DFT results

- nitrogen incorporated in place of oxygen in a low-density amorphous InGaZnO4 network (mass density 4.75 g/cm³), mean over sites: HSE06 (remark: a learned potential made the glass; not checked against measurements, and a related check on crystals missed) reaction energy for filling the oxygen vacancy with ½N2 (charge state 0 → -1, Fermi level at the CBM, negative if favorable) 0.47 eV